Simulation summary

At the RPBE//r²SCAN+rVV10 level, the reaction CHO2* → H* + CO2 at a full inhibitor layer of HCOOH (bound by HCOOH → CHO2* + ½ H2; 7.2 per nm²) on bare Mo(110) (1.54 nm² cell) (remark: r2SCAN+rVV10 missed its lab check on layers' densities and losses; a higher saddle may lie on the way) shows an energy barrier to reaction of 1.42 eV.

At the r²SCAN level, a freestanding [100]-oriented nanowire, 0.95 nm in diameter, of rhodium aluminide (RhAl) (Pm-3m, no. 221) (16-atom Al8Rh8 repeat unit) (remark: not checked against measurements) shows an energy ΔE above the bulk crystalline phase (T = 0 K) of 0.814 eV/atom and an excess energy normalized by the nominal surface area at 0 K of 2.35 J m⁻².

According to rev-vdW-DF2, the band of the bend of OH bonded to Si (mixed with the rock of CH3 bonded to N; the higher in wavenumber of 2 such; one mode per cell) at the reacting site after the step O-H* + SiMe3(NMe2) → O-SiMe2(NMe2)* + CH4 on amorphous SiO2 with 4.1 OH per nm² (1.5 nm² cell) (remark: such values missed their lab check in r2SCAN+rVV10; one small patch, and a learned potential made the glass; the product may have lower forms) has a ν̃_harm of 1170 cm-1.

At the PBE0-D3(BJ)//ωB97X-D3(BJ) level, the gas-phase dissociative ionization e⁻ + chd → C6H7 (SMILES [CH]1C=CC=CC1) + H⁺ + 2 e⁻ (parent molecule: 1,3-cyclohexadiene) shows a 0 K thermochemical limit for the reaction of 16.60 eV.

According to optB88-vdW//r²SCAN+rVV10, the reaction Ru(EtCp)2 → C14H17Ru* + H* (by C-H scission; Ru(EtCp)2 = bis(ethylcyclopentadienyl)ruthenium) at a full inhibitor layer of diethyl disulfide (bound by Et2S2 → 2 C2H5S*; 2.5 per nm²), less one molecule per cell, on clean Ru(0001) (lateral cell area: 1.57 nm²) (remark: not checked against measurements) has a transition-state energy relative to the separated reactants of -0.63 eV, a transition-state energy relative to the adsorbed state of 0.63 eV, an E_TS(inhibited) − E_TS(uninhibited), each at its best site of 1.05 eV and a reaction energy from the separated reactants to the adsorbed products of -1.45 eV.

At the rev-vdW-DF2 level, CH2 on an otherwise clean W(110) surface (intact molecule, surface coverage 0.88 nm^-2) shows a shortest interfacial C-W bond, adsorbate C to substrate W of 2.21 angstrom.

According to harmonic transition-state theory on optB88-vdW//rev-vdW-DF2, the surface dissociation step AlHI2* + * → AlHI* + I* on Al/Ir-terminated IrAl(110) (remark: the same calculation in rev-vdW-DF2 missed its lab check on barriers; the barrier may be too low, as DFT didn't follow the whole path) has a reactive sticking coefficient at 300 °C (log10) of 0.0.

At the GGA-PBEsol level, Cl-for-Al substitution at the Σ5 (310)[001] symmetric tilt grain boundary in NiAl of CsCl type (0.78 nm² per solute atom) (remark: not checked against measurements; a lower, rearranged form isn't counted) shows a Rice-Wang change in work of separation per solute atom, solute at its most stable site on either fracture surface (negative if embrittling) of -2.73 eV.

According to r²SCAN + SOC, LaIr2 (Fd-3m, no. 227) (cell and coordinates from the r²SCAN meta-GGA) has a ρ₀λ product (constant mean free path approximation) of 28.4 ×10⁻¹⁶ Ω m².

At the r²SCAN level, Cl on O's site next to interstitial H in monoclinic ZrO2 (P21/c) (charge 0, at a 3-fold site of O, C1 symmetry, local vibrational mode: the highest of 3) shows a ν_harm of 1525 cm-1, a harmonic vibrational frequency (72-site supercell, single k-point) of 1506 cm-1 and a harmonic vibrational frequency of the deuterated defect (H → D) of 1091 cm-1.

At the ωB97X-D3(BJ) level, the gas-phase ligand-exchange reaction TiBr4 + SiCl4 → TiBr3Cl + SiBrCl3 shows an entropy of the singlet transition state relative to the separated reactants at 298 K and 1 bar of -165.8 J/(mol K) and a ZPE(TS) − ΣZPE(isolated reactants) for the singlet path of 1.5 kJ mol⁻¹.

According to HSE, an O vacancy with added 2 H near the interface of amorphous HfO2 on amorphous InGa3Zn2O8 (1.4 Å into the amorphous InGa3Zn2O8 from interface 1) (remark: one site in one model) has an integrated spin density in charge state +1 of 1 μ_B and a Hirshfeld spin on the main spin-bearing atom, In, q = +1 of 0.22 μ_B.